B3LYP-D4/C-PCM with 12 explicit outer waters gives [Cu(NO3)(OH)(H2O)3] in aqueous solution (square pyramidal, doublet, ligand bound by 1 O; ligand, in any protonation state: nitrate) a number of H-bonds donated by the solute to the outer waters of 6 and a total number of HBs accepted from the outer solvating waters of 4.